With TASK, we obtain for V_O + 2 H near the amorphous HfO₂/amorphous SiO₂ interface, model 2 (0.3 Å into the a-HfO₂ from interface 1) (remark: one site in one model; a metastable level in HSE06; includes a wider rearrangement of the stack; its depth differs with its charge; the same calculation in HSE06 missed its lab check) an ε(+2/+1) − E_VBM, a-HfO₂ of 4.63 eV.